Simulation summary

| Compound | Space group | System | Theory | Remark | Result |
|---|---|---|---|---|---|
| Ta2SnSe4 | Imm2 | - | MS2 | - | electronic DOS in a window of about ±0.2 eV centered on the Fermi energy 0.379 states/eV per atom |
| NpNi2 | Fd-3m | - | HISS | - | electronic DOS in a window of about ±0.2 eV centered on the Fermi energy 0.177 states/eV per atom; spin polarisation near the Fermi level -16.30 %; highest spin moment of any atom 3.761 μ_B |
| Ba2MoWO6 | Fm-3m | - | WC | - | electronic DOS in a window of about ±0.2 eV centered on the Fermi energy 0.329 states/eV per atom; spin polarisation near the Fermi level 10.51 %; highest spin moment of any atom 0.860 μ_B |
| tetragonal PtCu5 | P4/mmm | - | GGA-PBEsol | - | electronic DOS in a window of about ±0.2 eV centered on the Fermi energy 0.356 states/eV per atom |
| orthorhombic Hf4TiAl3 | Fmmm | biaxially strained by +3% in the (001) plane | TM | - | electronic DOS in a window of about ±0.2 eV centered on the Fermi energy 1.027 states/eV per atom |
| MnNiSi | P63/mmc | at 3 GPa | r²SCAN | - | electronic DOS in a window of about ±0.2 eV centered on the Fermi energy 0.635 states/eV per atom; spin polarisation near the Fermi level -53.77 %; highest spin moment of any atom 3.450 μ_B |
| Hf3Ta3Si4 | Amm2 | -1% uniaxial strain along [100] | OFR2 | - | electronic DOS in a window of about ±0.2 eV centered on the Fermi energy 0.296 states/eV per atom |
| hexagonal YbPdAs | P-62m | pressure: 2 GPa | r²SCAN | doubtful: the pseudopotential, basis or grid may have caused an error | electronic DOS in a window of about ±0.2 eV centered on the Fermi energy 0.478 states/eV per atom |
| orthorhombic Mn2Fe2Pd3 | Imm2 | - | r²SCAN | doubtful: it relaxed to a cell whose proportions differ from the given one's by over 8% | electronic DOS in a window of about ±0.2 eV centered on the Fermi energy 0.486 states/eV per atom; spin polarisation near the Fermi level -40.66 %; highest spin moment of any atom 3.979 μ_B |
| Y5OSe4 | I4/m | - | TASK | - | electronic DOS in a window of about ±0.2 eV centered on the Fermi energy 0.481 states/eV per atom |
| tetragonal Mg3LiCu2 | P4/mmm | keeping the Mg3LiAg2 lattice | MN12-SX | - | electronic DOS in a window of about ±0.2 eV centered on the Fermi energy 0.297 states/eV per atom |
| Nb7Ge | I4/mmm | +3% uniaxial strain along [110] | LDA (VWN) | - | electronic DOS in a window of about ±0.2 eV centered on the Fermi energy 1.138 states/eV per atom |